First-principles data

| Formula | Symmetry | Theory | Mean electron mass [electron masses] |
|---|---|---|---|
| Hf2ZrSnS8 | #121 | GGA-PBEsol | 0.51 |